Calculated properties

optB88-vdW run on TiIr3O8 (R-3), Cl substituting for O (next to 3 Ir), 1 in 16 finished: density of electronic states g(E) within roughly 0.4 eV on either side of the Fermi level = 0.492 states/eV per atom
GGA-PBEsol run on Ag₆InAl (P4/mmm), neutral point defect v_Al, supercell of 32 atoms finished: density of electronic states g(E) within roughly 0.4 eV on either side of the Fermi level = 0.309 states/eV per atom
r2SCAN meta-GGA run on In3GaPSb3 (R3m), (11-20) surface, 8.8 Å film finished: ⟨d_NN⟩ = 2.651 Å, film thickness (nucleus to nucleus) = 7.704 Å, smallest interatomic separation = 2.522 Å
GGA-PBEsol run on Au₄GaSnSb₂ (I4/mmm) finished: mean atomic volume = 21.8 A^3/atom
GGA-PBEsol run on Hf₄GaGeC₂ (P6̄m2), point defect Y_Hf (site 2 of 2), substituted fraction x = 1/16 finished: density of electronic states g(E) within roughly 0.4 eV on either side of the Fermi level = 0.316 states/eV per atom
N12 run on Hg₂ZnTe₃(010) (Cc), slab thickness = 6.8 Å finished: electron affinity (EA) = 3.72 eV
r²SCAN+D3(BJ) run on Sc2BiSbTe6 (Pm) finished: theoretical E_g^dir = 0.982 eV
r2SCAN meta-GGA run on LaYP₂ (P4/mmm) finished: density of electronic states g(E) within roughly 0.4 eV on either side of the Fermi level = 0.091 states/eV per atom
HISS run on CaTiF₅ (C2/c), point defect O_F (site 1 of 3), substituted fraction x = 1/20 finished: theoretical widest gap in the density of states around E_F = 3.192 eV, theoretical gap between the highest occupied and lowest unoccupied levels = 1.809 eV, net spin magnetic moment per cell = 3 μB, largest atomic spin magnetic moment = 0.769 μB
DFT-LDA run on Ta₂W₂S₇Te (P1), Ta-site vanadium (4-fold site), substituted fraction x = 1/4 (remark: doubtful: it includes the strain energy of another functional's geometry) finished: substitution energy E_sub = 0.35 eV
HSE06 hybrid DFT run on Y₂Pt₉Ag (P4/mmm), neutral point defect Ag_Pt (site 4 of 4), supercell of 24 atoms finished: density of electronic states g(E) within roughly 0.4 eV on either side of the Fermi level = 0.567 states/eV per atom
r2SCAN meta-GGA run on KOsF₆ (R3̄) finished: theoretical widest gap in the density of states around E_F = 2.020 eV, theoretical gap between the highest occupied and lowest unoccupied levels = 2.020 eV
MACE-MPA-0 (machine-learned potential) run on Ru₂Co₃Ni₉Zn₂ (Fmm2) finished: mean atomic volume = 11.7 A^3/atom
HSE06 hybrid DFT run on KNaGe₂As₂, thin (112̄0)-oriented layer, ~8 Å thick, outermost Na replaced by Li (remark: doubtful: the cells may differ in a second way, such as a distortion that only some of them made, so their differences needn't come from the stated change) finished: theoretical E_gap = 1.21 eV
SevenNet-l3i5+D3(BJ) (machine-learned potential) run on CsMo₃Te₃ (P6₃/m) finished: mean atomic volume = 28.7 A^3/atom
r2SCAN meta-GGA run on SrMnSb₂(101) (P4/nmm), slab thickness = 12.2 Å (remark: not the ground state; doubtful: it includes the strain energy of another functional's geometry) finished: E_surf = 0.75 J/m^2
GGA-PBEsol run on TiWRu₆Al₄ (Pmmm) finished: mean atomic volume = 13.6 A^3/atom
PBEsol+DMFT run on monoclinic FeAsO₄(010), slab thickness = 12.2 Å (remark: not the ground state) finished: maximum long-time d-shell magnetic moment in the paramagnetic phase = 4.718 μB, maximum equal-time d-shell moment = 4.745 μB
mBEEF run on ZrTi₂N₃ (P3̄m1), point defect Hf_Zr, substituted fraction x = 1/8 finished: density of electronic states g(E) within roughly 0.4 eV on either side of the Fermi level = 0.385 states/eV per atom
r²SCAN+D3(BJ)-ATM run on Hf5C4N (C2/m), neutral N-on-C antisite (site 2 of 2), 30-atom cell, from the pure elements (remark: doubtful: it includes the strain energy of another functional's geometry) finished: E_f = -1.79 eV
HSE06 hybrid DFT run on Li₂SnS₃ (Cc) finished: average bond length from Sn to its 4 closest atoms = 2.407 Å
GGA-PBEsol run on AuCuAl (Ama2), neutral point defect v_Cu, supercell of 36 atoms finished: density of electronic states g(E) within roughly 0.4 eV on either side of the Fermi level = 0.270 states/eV per atom
MS1 run on Ba₄Ca₅Se₃Te₆ (C2) (remark: doubtful) finished: electron band mass = 0.40 m_0
DFT-LDA run on InGa₃Se₄ (Cm), two-dimensional crystal, 2L (remark: doubtful) finished: electron affinity (EA) = 4.66 eV